Simulation summary

r2SCAN meta-GGA gives In6Mg2Sr (Immm, #71) a real permittivity ε′ at 633 nm of -5.2 and an imaginary relative permittivity (2nk) at 633 nm of 31. r2SCAN meta-GGA gives GaZn5 (P4/mmm, #123) a real permittivity ε′ at 633 nm of -34 and an imaginary relative permittivity (2nk) at 633 nm of 17. r2SCAN meta-GGA gives Pt3Rh8 (C2/m, #12) a real permittivity ε′ at 633 nm of -35 and an imaginary relative permittivity (2nk) at 633 nm of 30. r2SCAN meta-GGA predicts that Cu4CaP2 (P42/mnm, #136) has a real permittivity ε′ at 633 nm of 8.5 and an imaginary relative permittivity (2nk) at 633 nm of 16. r2SCAN meta-GGA gives MnTaHf (I4mm, #107) a real permittivity ε′ at 633 nm of 8.5 and an imaginary relative permittivity (2nk) at 633 nm of 28. r2SCAN meta-GGA predicts that Sn2In3RuSc3 (P-62m, #189) has a real permittivity ε′ at 633 nm of 16 and an imaginary relative permittivity (2nk) at 633 nm of 17. r2SCAN meta-GGA gives Ni4ZrMg (F-43m, #216) a real permittivity ε′ at 633 nm of -6.9 and an imaginary relative permittivity (2nk) at 633 nm of 16. r2SCAN+U predicts that V4Pd3CaO12 (R-3, #148) has a real permittivity ε′ at 633 nm of 5.9 and an imaginary relative permittivity (2nk) at 633 nm of 5.0.